DFT results

| Compound | Symmetry | System | Functional | Remark | Work function Φ [eV] |
|---|---|---|---|---|---|
| HfS2 | - | substitutional Nb on the Hf site (Nb_Hf) in a sheet, sublattice concentration 1/16 | DFT-r2SCAN | - | 5.58 |
| AgSbSe | Pnma | (010) surface, 10.7 Å film | DFT-HSE06 | - | 4.99 |
| ordered Hf0.25Zr0.5Ti0.25N | C2/m, monoclinic | (010) surface, 7.9 Å thick | SOGGA | - | 3.21 |
| Mg2Si | P4/nmm, tetragonal | (100) surface, 10.3 Å thick | DFT-r2SCAN | - | 3.82 |
| Pd8GaGe2 | Immm, orthorhombic | (001) surface, 17.4 Å thick | DFT-r2SCAN | - | 4.86 |
| Ti6CoCu5 | Cmm2 | (010) surface, 6.5 Å film | DFT-HSE06 | - | 4.31 |
| TaPt5 | - | (110)-oriented film, film thickness ~14 Å, {311}-oriented with respect to the parent cubic axes | HISS | - | 5.41 |
| Nb2Mo | I4/mmm, tetragonal | (001) surface, 9.7 Å thick | MS-B86bl | - | 3.60 |
| Y3NiIn2Ga3 | P-62m | (10-10) surface, 12.3 Å film | r2SCAN+rVV10 | - | 3.62 |
| Mg5ZnGa6 | Immm, orthorhombic | (001) surface, 6.3 Å thick | DFT-r2SCAN | - | 3.81 |
| MgAg3ZnGa | P21/m, monoclinic | (100) surface, 22.2 Å thick | DFT-HSE06 | - | 4.17 |
| VCoAs | Pnma, orthorhombic | (001) surface, 13.7 Å thick | DFT-PBEsol | doubtful | 4.28 |
| MnCoPt2Ni2 | P2/m, monoclinic | (110) surface, 13.7 Å thick | DFT-PBEsol | - | 5.02 |
| ordered InGaS1.5Te1.5 | - | substitutional Se on the S site (Se_S) (site 1 of 3) in a sheet, sublattice concentration 1/6 | DFT-PBEsol | doubtful | 4.90 |
| Ru4CoAl5 | P4/mmm | (101) surface, 11.6 Å film | DFT-PBEsol | - | 4.02 |
| NiCu8 | I4/mmm, tetragonal | (001) surface, 3.6 Å thick | N12 | - | 4.38 |
| Pt2Cu | Cmcm, orthorhombic | (100) surface, 5.6 Å thick | DFT-PBEsol | - | 5.40 |
| Nb3WMo2 | Cmmm, orthorhombic | (100) surface, 6.8 Å thick | DFT-PBEsol | doubtful: the cells may differ in a second way, such as a distortion that only some of them made, so their differences needn't come from the stated change | 4.70 |
| TiV2Mo | F-43m, cubic | (110) surface, 6.5 Å thick | DFT-PBEsol | - | 4.77 |
| Pt3O4 | Pm-3n, cubic | (111) surface, 8.1 Å thick | DFT-PBEsol | - | 5.48 |
| La3ZnAl3Si2 | P-62m, hexagonal | (10-10) surface, 6.2 Å thick | DFT-r2SCAN | - | 2.45 |
| B19 TiAu | - | (100) surface, 9.2 Å thick | DFT-PBEsol | - | 4.54 |
| CaCo2Si2N | I4/mmm, tetragonal | (100) surface, 7.4 Å thick | r2SCAN+rVV10 | - | 4.40 |
| TaRu | - | (010)-oriented film, ca. 10 Å thick, outermost ruthenium exchanged for copper | DFT-PBEsol | - | 4.65 |
| AgIn5Sb | I4mm, tetragonal | (100) surface, 8.2 Å thick | DFT-PBEsol | doubtful: the cells may differ in a second way, such as a distortion that only some of them made, so their differences needn't come from the stated change | 4.09 |
| ZrTe2 | C2/m | (010) surface, 5.8 Å film | DFT-PBEsol | - | 4.33 |
| Co3PdNi2 | P-6m2, hexagonal | (11-20) surface, 6.3 Å thick | DFT-HSE06 | - | 4.30 |
| MgWRh2 | P4/mmm, tetragonal | (110) surface, 4.0 Å thick | DFT-r2SCAN | - | 4.50 |
| Hf2Nb2CN2 | Imm2, orthorhombic | (100) surface, 11.0 Å thick | DFT-PBEsol | - | 3.16 |
| HfWO4 | Cmmm, orthorhombic | (100) surface, 10.2 Å thick | DFT-r2SCAN | - | 4.73 |
| NbWMoSe6 | Cm | sheet, 2 layers | r2SCAN+D3(BJ) | - | 5.55 |
| PtPdZn4 | C2/m, monoclinic | (100) surface, 12.2 Å thick | HISS | doubtful | 3.86 |